{"formula": "CsLiZnS2", "sg": "I-4m2, no. 119", "xc": "HSE06 hybrid DFT", "computed E_g [eV]": 3.77}